DFT-PBEsol run on monoclinic TiTaO4 (0 1 0) (space group P21/c), t_film = 9.4 Å finished: highest spin moment of any atom = 0.000 Bohr magnetons
AM05 run on hexagonal MnNi3 (0001) (space group P63/mmc), t_film = 6.1 Å finished: highest spin moment of any atom = 3.572 Bohr magnetons